Calculated properties

KRb3Al4As4O2 [P1] | r2SCAN meta-GGA | energy of mixing from Rb2Al2As2O and K2Al2As2O in the C2/m structure: 2.024 meV/atom